Computed values

vacuum-separated Hf0.5Zr0.5O2 (001) slab containing 8 cation planes and constructed from the non-centrosymmetric orthorhombic structure (space group Pca2_1), polar axis c, Hf and Zr in alternate planes, with 1 × (F⁻ added on the positive face and O replaced by F on the negative face) per 26 Å² cell by one-shot HSE06 on r²SCAN+rVV10 orbitals and geometries (remark: this method missed its lab check; the k-mesh can miss a band edge) -> ionisation potential from the bulk valence band maximum at the positively polarised face 7.55 eV, bulk-referenced IP on the negative side of the polarization 8.32 eV
freestanding (010)-oriented antipolar Pbca HfO2 thin film with a thickness of 8 cation layers, indexed on a 10.0 × 5.2 × 5.0 Å cell, bare by r²SCAN+rVV10 (remark: the same calculation in HSE06 missed its lab check; the k-mesh can miss a band edge) -> ionisation energy from the bulk band edge (mean of both faces) 9.30 eV
unsupported 12-cation-layer ZrO2 (-101) slab cleaved from the monoclinic P21/c phase, bare by one-shot HSE06 on r²SCAN+rVV10 orbitals and geometries (remark: this method missed its lab check; the k-mesh can miss a band edge) -> ionisation energy from the bulk band edge (mean of both faces) 7.27 eV